Task: estimate the r2SCAN+rVV10 result for triclinic H10 Mn3 N4 O2 S8 Sb4 (#2).
Answer: magnetic moment per atom 0.00 Bohr magnetons per atom

Q: What does DFT-r2SCAN give for tetragonal Bi2 Ni1 O6 (#136)?
A: The magnetic moment per atom is 0.00 Bohr magnetons per atom.